Simulation summary

Within HISS, an O vacancy in amorphous InGaZnO4 (Fermi level at the conduction band minimum, against ½O2) (remark: a learned potential made the glass; not checked against measurements; some of its traps are shallow in r2SCAN, and may ionise in a larger cell) is found to have a standard deviation of the formation energy over sites, charge state 0 of 0.51 eV.